HSE run on Zn5CdSnO8 (space group Immm, No. 71) finished: theoretical minimum direct band gap = 2.173 eV, median photon energy hν for optical transitions = 9.954 eV
GGA-PBEsol run on RuSi2 (space group Immm, No. 71) finished: heat of formation = -0.41 eV/atom [measured: RuSi2 (phase not stated): formation enthalpy -16 kcal/mol (298 K)]